crystal	case	functional	remark	result
bare MgO (100) substrate	surface Mg atom (bonded to 5 O, and to Cl of the adsorbate; 0.1 Å above the adsorbate-free surface's top heavy atom) beside intact adsorbed AlMe2Cl, 0.71 nm⁻² coverage	r2SCAN on r2SCAN+rVV10 geometries	-	Bader charge of Mg (ground state) 1.68 e; Bader charge of Mg (with the core hole, counting its charge) 2.27 e
low quartz (SiO2)	Mg dopant on a Si site paired with a vacant O site, charge -2, atom: Mg with 3 O at 1.90 Å, part of the defect	DFT (r2SCAN)	the vacancy's electrons may be shared out unevenly	Bader charge of Mg (ground state) 1.64 e